Q: What does transition-state theory on optB88-vdW//r²SCAN+rVV10 give for the reaction Mo(CO)6 → Mo(CO)5* + CO* at a full inhibitor layer of ethanethiol (bound by EtSH → C2H5S* + ½ H2; 5.0 per nm²) on bare TiN(100) slab (at a gas pressure of 10 Pa, in a 1.78 nm² simulation cell) (remark: not checked against measurements; its electronic state is in doubt; the product can fall back, so it assumes a further step that takes 1 s; with estimated vibrations)?
A: The log10 of the net rate per site in s⁻¹ at 150 °C, ignoring competing reactions is -22.1, the log10 of the net rate per site in s⁻¹ at 250 °C, ignoring competing reactions is -20.1 and the log10 of the net rate per site in s⁻¹ at 350 °C, ignoring competing reactions is -19.3.

Task: estimate the transition-state theory on optB88-vdW//r²SCAN+rVV10 result for the reaction [C4H7O2]* + Ru(tmm)(CO)3 → [C4H7O2]Ru(tmm)(CO)2* + CO (Ru(tmm)(CO)3 = tricarbonyl(trimethylenemethane)ruthenium) at a full inhibitor layer of butanoic acid (bound by nPrCOOH → C4H7O2* + ½ H2; 6.3 per nm²) on clean (0001) facet of Ru (at a gas pressure of 10 Pa, in a 1.57 nm² simulation cell) (remark: not checked against measurements; from a constrained structure, not a true saddle; with estimated vibrations).
Answer: Ea(from adsorbed state, 250 °C) in the Arrhenius rate law 5.55 eV, base-10 logarithm of the unimolecular rate constant from the adsorbed state in s⁻¹ at 250 °C -41.0 and log10 of the fraction of impinging molecules that react at 250 °C -55.2

Task: estimate the transition-state theory on rev-vdW-DF2//r²SCAN+rVV10 result for the reaction Hf(MeCp)2Me2 → C14H19Hf* + H* (by C-H scission; Hf(MeCp)2Me2 = dimethylbis(methylcyclopentadienyl)hafnium) at a full inhibitor layer of bis(dimethylamino)dimethylsilane (bound by SiMe2(NMe2)2 → SiC4H12N* + C2H6N*; 1.3 per nm²), less one molecule per cell, on clean (110) facet of W (at a gas pressure of 10 Pa, in a 1.48 nm² simulation cell) (remark: not checked against measurements; a higher saddle may lie on the way; with estimated vibrations).
Answer: log10 of the net rate per site in s⁻¹ at 150 °C, ignoring competing reactions 4.1, log10 of the net rate per site in s⁻¹ at 250 °C, ignoring competing reactions 4.1 and log10 of the net rate per site in s⁻¹ at 350 °C, ignoring competing reactions 4.0

Task: estimate the ωB97M-V//r²SCAN+rVV10 result for trichloro(cyclopentadienyl)hafnium adsorbed on a full inhibitor layer of aniline (bound by aniline + OH* → C6H6N* + H2O; 4.2 per nm²) on amorphous HfO2 with 6.7 OH/nm² (surface cell area 1.19 nm²) (remark: not checked against measurements; one patch of a glass that a learned potential made).
Answer: energy change on adsorption of the intact molecule (negative if bound) -0.69 eV

Q: What does rev-vdW-DF2//r²SCAN+rVV10 give for (1,3-cyclohexadiene)(methylcyclopentadienyl)iridium adsorbed on a full inhibitor layer of (dimethylamino)trimethylsilane (bound by SiMe3(NMe2) + H* → SiC3H9* + C2H7N; 2.8 per nm²), less one molecule per cell, on amorphous SiO2 with 4.1 OH per nm² (1.45 nm² cell) (remark: not checked against measurements; one patch of a glass that a learned potential made; the slab has a lower form)?
A: The energy change on adsorption of the intact molecule (negative if bound) is -0.63 eV.

Task: estimate the transition-state theory on optB88-vdW//r²SCAN+rVV10 result for the reaction MoO2Cl2 → MoO2Cl2 (which only trades Cl with the surface, and is left with no bond to it) on Cu(100) with 0.5 ML Cl in fourfold hollows, c(2×2) (at a gas pressure of 10 Pa, in a 1.01 nm² simulation cell) (remark: r2SCAN+rVV10 missed its lab check on sticking probabilities; a higher saddle may lie on the way; a product has no bond to the surface, and might desorb; the saddle may be that of another motion).
Answer: log10 of the reverse rate constant in s⁻¹ at 250 °C 5.3